DFT results

According to DFT-r2SCAN, a Cs1 O12 Se2 Ta3(0001) slab (space group P-3m1) (outermost layer half a layer of Cs, subsurface 3 O, from the bulk band edges) has a conduction band minimum below the vacuum level of 2.47 eV.